{"compound": "I4MnRb2", "space_group": "I4/mmm, no. 139", "method": "AK13", "remark": "not the ground state", "total magnetic moment per atom [μB per atom]": 0.71}
{"compound": "ordered PbS0.625Se0.125Te0.25", "space_group": "P2/m, no. 10", "method": "r2SCAN50", "calculated VBM–CBM gap [eV]": 2.49}
{"compound": "Cu2HO4P", "space_group": "P1, no. 1", "method": "PBEsol", "theoretical density [g/cm³]": 3.961, "average nearest-neighbor distance [angstrom]": 1.485, "a-axis lattice constant [angstrom]": 4.443, "lattice parameter b [angstrom]": 4.835, "c [angstrom]": 5.191, "average O-site bond length (first coordination sphere) [angstrom]": 1.788}
{"compound": "CGe6Si5", "space_group": "Pm, no. 6", "system": "at 6 gigapascals", "method": "rMS-RPBEl", "calculated VBM–CBM gap [eV]": 0.00}